DFT results

Formula & Case & Functional & Remark & lg of the substrate-to-substrate uptake rate ratio, W(110) divided by Si$_{3}$N$_{4}$, T = 250 °C & lg of the substrate-to-substrate uptake rate ratio, W(110) divided by Si$_{3}$N$_{4}$, T = 400 °C \\
\hline
clean W(110) vs. a-Si$_{3}$N$_{4}$ bearing 4.3 NH$_{2}$/nm² and 4.3 NH/nm² & initial uptake of MoCl5 after the inhibitor 1-hexene (100 Pa; a layer with a one-molecule gap in each cell wherever it stays), p$_{precursor}$ = 10 Pa & transition-state theory on r²SCAN+rVV10 (no better than guessing on published processes) & this method missed its lab check on sticking probabilities; first steps on ideal surfaces, not a film's selectivity; one patch of a glass that a learned potential made; the slab has a lower form; this approach missed its lab check on selectivity; uptake on Si3N4 may be too high; uptake on W(110) is rough & 0.0 & 0.1 \\